First-principles data

According to PBEsol on HSE06 geometries, Rh replacing In in bixbyite indium sesquioxide (Ia-3) (charge +2, spin 1, on the In site with 6 O at a mean 2.18 Å, about Ci symmetry, nucleus: In with 6 O at 2.10 to 2.45 Å, 3.39 Å from the atom with the most spin, mean of 2 alike) has an e²Qq/h of ¹¹⁵In of 231 MHz and a site spin magnetisation (Voronoi-cell integration) of 0.010 electrons.